Calculated properties

crystal & method & remark & bond dissociation energy at 0 K [eV] \\
\hline
the gas-phase dissociation RuCl3(OH) → RuCl2(OH) + Cl & B2GP-PLYP-D3(BJ)//ωB97X-D3(BJ) & not checked against measurements; a ground state's spin is unsure & 2.72 \\
gas-phase dissociation InMe2(OSiMe3) → InMe(OSiMe3) + CH3 & PBE0-D3(BJ)//ωB97X-D3(BJ) & not checked against measurements & 2.54 \\